First-principles data

Crystal & Symmetry & System & Theory & Remark & Static permittivity & measured \\
\hline
InSc2AlN4 & P-4m2, No. 115 & biaxial ε∥ = -0.75%, (001) plane & GGA-PBEsol & - & 11.9 & - \\
YAlO3 & R-3c & +1.12% shear strain between [0001] and [1-100] & GGA-PBEsol & - & 55.3 & unstrained YAlO3 (Pnma): static permittivity = 15.7 (at microwave frequency) \\
ordered Mg0.5Zn0.5O & R-3m, No. 166 & under uniaxial strain of -1.5% in the [11-20] direction & r²SCAN & - & 15.5 & - \\
ordered Mg0.75Cd0.25S & P-43m, No. 215 & biaxial ε∥ = -1.5%, (111) plane & GGA-PBEsol & - & 7.1 & - \\
alpha-B & - & shear strain of +3.6% between the [1-100] and [0001] directions & GGA-PBEsol & - & 9.7 & unstrained B (β-B, R-3m): static permittivity = 13 (at 0.5 MHz) \\
TiSiC2 & P3m1, No. 156 & biaxial ε∥ = +1.5%, (0001) plane & GGA-PBEsol & doubtful & 22.9 & - \\
Y2Ti2O5S2 & I4/mmm, No. 139 & - & GGA-PBEsol & doubtful & 33.8 & - \\
LiInO2 & I41/amd & +2.4% biaxial strain in the (100) plane & GGA-PBEsol & - & 24.9 & - \\
AlGaO3 & R3c, No. 161 & - & GGA-PBEsol & - & 12.6 & - \\
ordered In0.5Ga0.5P & Pmn21, No. 31 & ε_biax = -2.25% in the (001) plane, all other strains zero & GGA-PBE & doubtful & 13.2 & - \\
Na6Cl5Br & Cmmm, No. 65 & - & GGA-PBE & - & 6.7 & - \\
Y2ScInN4 & C2/m, No. 12 & - & GGA-PBE & - & 54.8 & - \\
rock-salt MgS & Fm-3m, No. 225 & - & GGA-PBE & - & 16.0 & static permittivity = 11 (rock salt) \\
ordered GaP0.5As0.5 & Pmn21, No. 31 & - & r²SCAN & - & 12.4 & - \\
CaF2 & Fm-3m & +2.25% shear strain between [001] and [110] & r²SCAN & - & 7.2 & unstrained CaF2 (cubic, Fm-3m): static permittivity = 6.81 (single crystal, 300 K) \\
HfZrO3Se & Pmm2, No. 25 & - & GGA-PBEsol & doubtful & 25.9 & - \\